DFT results

- intermediate of the gas-phase ligand exchange Ti(N(CH3)2)2Cl2 + BH3 → TiH(N(CH3)2)2Cl + BH2Cl, in the singlet state, with the new bonds and those yet to be cleaved: ωB97X-D3(BJ) molar entropy at 298 K and 1 bar referenced to the isolated reactants -159.8 J/(mol K), Ti–B distance for the extra bond between the two reactants 2.32 Å, Mayer bond order (MBO) of the additional Ti–B bond linking the reactants 0.33, Ti–H distance for the extra bond between the two reactants 2.16 Å, Mayer bond order (MBO) of the additional Ti–H bond linking the reactants 0.15, Σq_Hirshfeld (atoms of reactant 1) 0.15 e
- encounter complex of InF3 and SiHCl preceding the gas-phase insertion that yields In(SiHClF)F2, singlet state: ωB97X-D3(BJ) molar entropy at 298 K and 1 bar referenced to the isolated reactants -151.3 J/(mol K), In–Cl distance for the extra bond between the two reactants 2.39 Å, Mayer bond order (MBO) of the additional In–Cl bond linking the reactants 0.65, Σq_Hirshfeld (atoms of reactant 1) -0.03 e
- gas-phase association complex of WCl5 and cyclo-(OSiH2OSiH2OSiH2OSiH2) preceding formation of W(OSiH2OSiH2OSiH2OSiH2Cl)Cl4, doublet; second reactant: a molecular model of a siloxane ring of four Si; surface modeled: silica: ωB97X-D3(BJ) molar entropy at 298 K and 1 bar referenced to the isolated reactants -192.8 J/(mol K), Σq_Hirshfeld (atoms of reactant 1) -0.05 e, net spin population on the first reactant fragment 0.98
- the reactant complex of the gas-phase ligand exchange Ni(acac)2 + AlH(CH3)2 → NiH(acac) + Al(acac)(CH3)2, triplet; acac: acetylacetonate: ωB97X-D3(BJ) (remark: a ground state's spin is unsure) molar entropy at 298 K and 1 bar referenced to the isolated reactants -193.2 J/(mol K)
- the reactant complex of the gas-phase abstraction Ir(acac)(CO)2 + O → Ir(CH3C(O)CHC(CH2)O)(CO)2 + OH, triplet; acac: acetylacetonate: ωB97X-D3(BJ) molar entropy at 298 K and 1 bar referenced to the isolated reactants -117.1 J/(mol K), Ir–O distance for the extra bond between the two reactants 2.06 Å, Mayer bond order (MBO) of the additional Ir–O bond linking the reactants 0.76, Σq_Hirshfeld (atoms of reactant 1) 0.29 e, net spin population on the first reactant fragment 0.78
- product-side complex in the gas-phase protolytic ligand exchange AlHCl2 + H2 → AlH2Cl + HCl, singlet state: ωB97X-D3(BJ) molar entropy at 298 K and 1 bar referenced to the isolated reactants -92.6 J/(mol K), Σq_Hirshfeld (atoms of reactant 1) 0.01 e
- the reactant complex of the gas-phase protolysis Sn(N(CH3)2)4 + HCOOH → Sn(N(CH3)2)3(HCOO) + HN(CH3)2, singlet: ωB97X-D3(BJ) molar entropy at 298 K and 1 bar referenced to the isolated reactants -151.5 J/(mol K), Σq_Hirshfeld (atoms of reactant 1) 0.14 e
- the reactant complex of the gas-phase insertion SnCl2 + GeH2 → Sn(GeH2Cl)Cl, singlet: ωB97X-D3(BJ) molar entropy at 298 K and 1 bar referenced to the isolated reactants -151.0 J/(mol K), Sn–H distance for the extra bond between the two reactants 2.01 Å, Mayer bond order (MBO) of the additional Sn–H bond linking the reactants 0.39, Σq_Hirshfeld (atoms of reactant 1) 0.02 e
- the product complex of the gas-phase abstraction Sc(Me-amd)3 + OH → Sc(CH3NC(CH3)NCH2)(Me-amd)2 + H2O, doublet; Me-amd: N,N'-dimethylacetamidinate: ωB97X-D3(BJ) molar entropy at 298 K and 1 bar referenced to the isolated reactants -152.3 J/(mol K), Sc–O distance for the extra bond between the two reactants 2.29 Å, Mayer bond order (MBO) of the additional Sc–O bond linking the reactants 0.49, Σq_Hirshfeld (atoms of reactant 1) 0.09 e, net spin population on the first reactant fragment 1.00
- reactant complex of the gas-phase protolysis Cu(hfac)(vtms) + CH3OH → Cu(CH3O)(vtms) + Hhfac, singlet; Hhfac: hexafluoroacetylacetone (enol), hfac: hexafluoroacetylacetonate, vtms: vinyltrimethylsilane, SiC5H12: ωB97X-D3(BJ) molar entropy at 298 K and 1 bar referenced to the isolated reactants -152.2 J/(mol K), Σq_Hirshfeld (atoms of reactant 1) -0.07 e
- intermediate of the gas-phase reaction CoCp(CO)2 + Si(OH)(OSiH3)3 → Co(OH)(CO)2 + Si(OSiH3)3(cyclo[CHCHCHCHCH]), singlet, with both the old and the new bonds, off the path; second reactant: a molecular model of a lone silanol; surface modeled: silica: ωB97X-D3(BJ) molar entropy at 298 K and 1 bar referenced to the isolated reactants -256.6 J/(mol K), Σq_Hirshfeld (atoms of reactant 1) 0.39 e
- Zn(C2H5)2···NH2 pre-reaction complex for gas-phase abstraction leading to Zn(CH3CH)(C2H5) + NH3, S = 1/2: ωB97X-D3(BJ) molar entropy at 298 K and 1 bar referenced to the isolated reactants -121.5 J/(mol K), Zn–N distance for the extra bond between the two reactants 1.83 Å, Mayer bond order (MBO) of the additional Zn–N bond linking the reactants 0.98, Σq_Hirshfeld (atoms of reactant 1) 0.30 e, net spin population on the first reactant fragment 0.98
- reactant complex of the gas-phase oxidative addition MoHCp(CO)2 + Si2H6 → MoH(SiH3)2Cp(CO)2, singlet state: ωB97X-D3(BJ) molar entropy at 298 K and 1 bar referenced to the isolated reactants -169.7 J/(mol K), Mo–H distance for the extra bond between the two reactants 1.72 Å, Mayer bond order (MBO) of the additional Mo–H bond linking the reactants 0.53, C–H distance for the extra bond between the two reactants 1.91 Å, Mayer bond order (MBO) of the additional C–H bond linking the reactants 0.14, H–Si distance for the extra bond between the two reactants 1.91 Å
- intermediate of the gas-phase ligand exchange Ni(Me-amd)2 + SiH2Cl2 → Ni(Me-amd)Cl + SiH2ClN(C(CH3)(NCH3))(CH3), singlet, with both the old and the new bonds; Me-amd: N,N'-dimethylacetamidinate: ωB97X-D3(BJ) (remark: spin-contaminated) molar entropy at 298 K and 1 bar referenced to the isolated reactants -196.9 J/(mol K), Ni–Si distance for the extra bond between the two reactants 2.55 Å, Mayer bond order (MBO) of the additional Ni–Si bond linking the reactants 0.29, Ni–H distance for the extra bond between the two reactants 1.64 Å, Mayer bond order (MBO) of the additional Ni–H bond linking the reactants 0.35, Σq_Hirshfeld (atoms of reactant 1) 0.30 e
- reactant complex of the gas-phase ligand exchange SiH(CH3)2(N(CH3)2) + Al(CH3)3 → Si(CH3)3(N(CH3)2) + AlH(CH3)2, singlet state: ωB97X-D3(BJ) molar entropy at 298 K and 1 bar referenced to the isolated reactants -209.6 J/(mol K), N–Al distance for the extra bond between the two reactants 2.08 Å, Mayer bond order (MBO) of the additional N–Al bond linking the reactants 0.42, Σq_Hirshfeld (atoms of reactant 1) 0.33 e
- the reactant complex of the gas-phase protolysis Nb(N(CH3)2)5 + HCOOH → Nb(N(CH3)2)4(HCOO) + HN(CH3)2, singlet: ωB97X-D3(BJ) molar entropy at 298 K and 1 bar referenced to the isolated reactants -170.0 J/(mol K), Σq_Hirshfeld (atoms of reactant 1) 0.14 e
- initial complex formed between Al(C2H5)3 and CH3CH2OH in the gas phase before protolytic cleavage to Al(CH3CH2O)(C2H5)2 and C2H6, singlet state: ωB97X-D3(BJ) molar entropy at 298 K and 1 bar referenced to the isolated reactants -172.6 J/(mol K), Σq_Hirshfeld (atoms of reactant 1) -0.29 e
- intermediate of the gas-phase ligand exchange Ga(CH3)3 + Al(N(CH3)2)3 → Ga(N(CH3)2)(CH3)2 + Al(N(CH3)2)2(CH3), in the singlet state, with the new bonds and those yet to be cleaved: ωB97X-D3(BJ) molar entropy at 298 K and 1 bar referenced to the isolated reactants -195.8 J/(mol K), Σq_Hirshfeld (atoms of reactant 1) 0.03 e
- product complex of the gas-phase ligand exchange Hf(N(CH3)2)4 + SiH2Cl2 → Hf(N(CH3)2)3Cl + SiH2ClN(CH3)2, singlet state: ωB97X-D3(BJ) molar entropy at 298 K and 1 bar referenced to the isolated reactants -233.4 J/(mol K), N–Si distance for the extra bond between the two reactants 2.01 Å, Mayer bond order (MBO) of the additional N–Si bond linking the reactants 0.58, Σq_Hirshfeld (atoms of reactant 1) 0.36 e
- an intermediate of the gas-phase addition Ta((CH3)3CN)(N(CH3)2)3 + SiH2Cl2 → Ta(SiH2ClNC(CH3)3)(N(CH3)2)3Cl, singlet, with both the old and the new bonds: ωB97X-D3(BJ) molar entropy at 298 K and 1 bar referenced to the isolated reactants -200.6 J/(mol K), Σq_Hirshfeld (atoms of reactant 1) 0.26 e
- product complex of the gas-phase reaction Si(CH3)3(NHSi(CH3)3) + Si(NH2)(OSiH3)3 → Si(CH3)3(NH2) + Si(CH3)3(NHSi(OSiH3)3), singlet; second reactant: a molecular model of an amino group on oxide; surface modeled: silicon oxynitride: ωB97X-D3(BJ) molar entropy at 298 K and 1 bar referenced to the isolated reactants -195.6 J/(mol K), Σq_Hirshfeld (atoms of reactant 1) 0.06 e
- precursor complex in the gas-phase ligand metathesis of BBr(CH3)2 with Al(CH3)3 giving B(CH3)3 and Al(CH3)2Br, singlet state: ωB97X-D3(BJ) molar entropy at 298 K and 1 bar referenced to the isolated reactants -159.1 J/(mol K), Σq_Hirshfeld (atoms of reactant 1) 0.22 e
- intermediate in the gas-phase formation of InH3 and BH2Cl from InH2Cl and BH3 via ligand exchange, in the singlet state, with the new bonds and those yet to be cleaved: ωB97X-D3(BJ) molar entropy at 298 K and 1 bar referenced to the isolated reactants -134.3 J/(mol K), In–B distance for the extra bond between the two reactants 2.67 Å, Mayer bond order (MBO) of the additional In–B bond linking the reactants 0.15, Σq_Hirshfeld (atoms of reactant 1) 0.23 e
- pre-abstraction complex for RhH(CO)4 + O → Rh(CO)4 + OH (gas phase), triplet multiplicity: ωB97X-D3(BJ) molar entropy at 298 K and 1 bar referenced to the isolated reactants -79.0 J/(mol K), Rh–O distance for the extra bond between the two reactants 1.97 Å, Mayer bond order (MBO) of the additional Rh–O bond linking the reactants 0.81, Σq_Hirshfeld (atoms of reactant 1) 0.36 e, net spin population on the first reactant fragment 1.04